{"formula": "Nb₂CrB₆", "sg": "#191", "xc": "r2SCAN meta-GGA", "formation energy [eV atom⁻¹]": -0.63}
{"formula": "FeVMoO₇", "sg": "#31", "xc": "r2SCAN+U", "crystallographic density Dx [g/cm^3]": 2.92, "signed distance to the hull of all other phases (positive above) [meV per atom]": 18}
{"formula": "Bi2CoHfO6", "sg": "P21/c", "xc": "r2SCAN+U", "crystallographic density Dx [g/cm^3]": 9.60, "signed distance to the hull of all other phases (positive above) [meV per atom]": 57}
{"formula": "CsMn(CN)3", "sg": "I4/mmm", "xc": "r2SCAN+rVV10", "net magnetization [μB/atom]": 0.00}
{"formula": "NiCoO₃", "sg": "#148", "xc": "spin-polarised G₀W₀@HSE06", "HSE06+G0W0 offset of the lowest empty d level above the conduction band minimum [eV]": 0.00}
{"formula": "AgScZrSe₄", "sg": "#74", "xc": "DFT (PBE)", "calculated band gap Eg [eV]": 0.22}
{"formula": "zinc iron oxide", "sg": "#160", "xc": "DFT (PBE)", "net magnetization [μB/atom]": 0.00}
{"formula": "Tl₂CdHfSe₄", "sg": "#121", "xc": "HSE06 hybrid DFT", "calculated band gap Eg [eV]": 1.71}